At the LDA level, silicon-doped HfO2 in the polar Pca2_1 phase, Si on 9.38% of cation sites (fully relaxed (zero stress), one Hf29Si3O64 SQS realization, single ferroelectric domain, Voigt axes 1 ∥ long lattice vector and 3 ∥ P counted from fluorite) (remark: not checked against measurements) shows an effective piezoelectric coefficient d33,f of a clamped film along c of -8.65 pm/V.
According to optB88-vdW//rev-vdW-DF2, the dissociation step *CH3CH(CH3)NC(CH3)NC(CH)CH3 → *CH3CH(CH3)NCCH3 + *CH3C(CH)N on the (110) facet of NiAl terminated by both Al and Ni (remark: not checked against measurements) has a reaction energy relative to isolated adsorbed species, without coadsorbate interactions of 0.27 eV.
At the harmonic transition-state theory on RPBE//rev-vdW-DF2 level, the reaction Al(CH3)2* + RuCl4* → Al(CH3)2Cl* + RuCl3* on the Al-terminated RuAl(100) surface (remark: a bond is so stretched that an adsorbate may be little more than its pieces) shows a log10(k_rev/s⁻¹) at 300 °C, per site at unit coverages of 1.8.
According to r²SCAN, an O atom (bonded to 1 In and 2 Ga; 2.48 Å from the defect) at interstitial H (charge -1; as H on metal; nearest metals Ga at 1.8 Å, In at 1.9 Å, In at 2.7 Å, Ga at 2.9 Å and Ga at 3.4 Å) in amorphous indium gallium oxide with an atomic In:Ga ratio of 1:2 (remark: such values missed their lab check; a learned potential made the glass; usually not the lowest form at this charge) has an oxygen-17 quadrupolar coupling C_Q of 3.98 MHz and an EFG tensor asymmetry of 0.55.
According to scalar-relativistic Hartree-Fock, the isolated neutral Tc–Cs diatomic system (lowest-energy electronic solution found, vs. two non-interacting atoms) (remark: not checked against measurements) has an energy relative to the separated atoms at R = 2.4 Å of 2.945 eV and an energy relative to the separated atoms at R = 2.6 Å of 2.039 eV.
At the HISS level, interstitial O in amorphous In-Ga-Zn oxide (In:Ga:Zn = 3:1:2) (Fermi level at the conduction band minimum, against ½O2) (remark: a learned potential made the glass; not checked against measurements, and a related check on crystals missed) shows a standard deviation of the defect formation energy across sites (q = 0) of 0.29 eV and a standard deviation of the defect formation energy across sites (q = -2) of 0.32 eV.
At the r²SCAN level, an O_i-Zr_Si pair in quartz (SiO2) [P3221, trigonal] (charge state 0) (remark: such values missed their lab check) shows a Si 2p initial-state CLS (binding-energy scale, perfect-crystal reference) of one atom at a distance of 2.9 Å from the defect centre of -0.33 eV, an O 1s BE shift vs. the defect-free crystal in the initial-state approximation (single atom 3.0 Å from the defect centre, 3rd highest in value of 3 environments at this distance) of -0.18 eV, an O 1s BE shift vs. defect-free bulk in the initial-state approximation (single atom 3.0 Å from the defect centre, 2nd highest in value of 3 environments at this distance) of -0.10 eV, an O 1s binding energy shift from the defect-free crystal in the initial-state approximation, for one atom 3.0 Å from the defect centre (highest value of 3 site types at this distance) of 0.40 eV, an O 1s initial-state CLS (binding-energy scale, perfect-crystal reference) of one atom at a distance of 3.5 Å from the defect centre of 0.19 eV and a Si 2p initial-state CLS (binding-energy scale, perfect-crystal reference) of one atom at a distance of 3.6 Å from the defect centre of 0.02 eV.
According to ωB97M-V//r²SCAN+rVV10, SiMe2Cl2 adsorbed on fluorinated α-Al2O3(0001), with 15.3 bridging F per nm² (molecular adsorbate, areal density 0.73 nm⁻²) (remark: not checked against measurements) has an adsorption energy (negative if bound) of -0.36 eV.
At the ωB97M-V/C-PCM//B3LYP-D4 with no outer waters and a literature proton hydration energy level, the aqueous half-reaction [Co(OH)3(H2O)3] + e⁻ ⇌ [Co(OH)3(H2O)]⁻ + 2 H2O (remark: the same calculation in ωB97M-V/SMD missed its lab check) shows a standard electrode potential relative to the standard hydrogen electrode (SHE) of 0.94 V.
At the PBE0-D3(BJ)//ωB97X-D3(BJ) level, the gas-phase ion-pair formation e⁻ + Hf(OH)3 → Hf(OH)2⁺ + OH⁻ + e⁻ (remark: not checked against measurements) shows a reaction threshold energy from thermochemistry at 0 K of 10.27 eV.
At the PBEsol (partly with r²SCAN force constants) + T-matrix and Boltzmann transport level, the B_i defect in 4H-SiC (4H, q = +1, without phonon-carrier scattering, n_def = 1×10²⁰ cm⁻³) (remark: the same calculation in r2SCAN missed its lab check on dopants that give free carriers; the defect's scattering is probably a little low; from a small supercell, whose images affect the defect strongly) shows a lattice thermal conductivity perpendicular to the c axis at room temperature of 278 W m-1 K-1 and a κL ∥ c at room temperature of 247 W m-1 K-1.
At the PBE0-D3(BJ)//ωB97X-D3(BJ) level, gaseous ScCl3 (name: scandium trichloride) (remark: not checked against measurements) shows a first vertical ionization energy of 11.17 eV, an adiabatic ionization energy of 10.73 eV, a vertical electron affinity (VEA) of 1.63 eV, an electron affinity (adiabatic) of 1.86 eV and an anion vertical detachment energy of 2.16 eV.